DFT results

Q: What does DFT (r2SCAN) give for tetragonal Pd3Te (I-4, #82)?
A: The G-modulus is 12 GPa and the E is 34 GPa.

Task: estimate the DFT (r2SCAN) result for tetragonal Co5Si2B (I4/mcm, #140).
Answer: E_form -0.3 eV atom⁻¹

Task: estimate the r2SCAN's bands with HSE06's correction to the gap (with spin-orbit coupling) result for stannite Cu2CdSiTe4 (I-42m, #121) (temperature: 600, carriers: electrons, doping: 19).
Answer: calculated Eg (with SOC) 1.17 eV

Task: estimate the anisotropic Eliashberg theory in PBEsol result for tetragonal BaPdGa6 (P4/mmm, #123).
Answer: superconducting transition temperature from anisotropic Eliashberg theory 0.5 K